SevenNet-0 (machine-learned potential) predicts that trigonal LuHfNbO₆ (space group P-31c) has a shear modulus (Hill average) of 67.00 GPa, a Young's modulus (Hill average) of 174.6 GPa, an elastic constant C11 of 276.9 GPa, an elastic constant C12 of 136.0 GPa, an elastic constant C13 of 104.9 GPa and an elastic constant C33 of 157.3 GPa. GGA-PBEsol predicts that tetragonal GaAl₂PAs₂ (space group I-4m2) has an elastic constant C13 of 56.77 GPa, an elastic constant C33 of 113.8 GPa, an elastic constant C44 of 55.02 GPa, a Poisson's ratio (Hill average) of 0.264, a Vickers hardness (empirical estimate) of 6.468 GPa and a longitudinal speed of sound in a polycrystal of 5.899 km/s.